At the rev-vdW-DF2 level, Ru(10-15) with adsorbed CH3OH (remark: this method missed its lab check on binding energies) shows a harmonic Gibbs free energy of adsorption at 10 Pa and 200 °C of 0.16 eV, a harmonic Gibbs free energy of adsorption at 10 Pa and 300 °C of 0.40 eV and a harmonic Gibbs free energy of adsorption at 10 Pa and 400 °C of 0.63 eV.
According to optB88-vdW//rev-vdW-DF2, Mo(110) with adsorbed C6H6 (remark: the same calculation in rev-vdW-DF2 missed its lab check on binding energies) has a harmonic Gibbs free energy of adsorption at 10 Pa and 200 °C of -1.16 eV, a harmonic Gibbs free energy of adsorption at 10 Pa and 300 °C of -0.90 eV and a harmonic Gibbs free energy of adsorption at 10 Pa and 400 °C of -0.65 eV.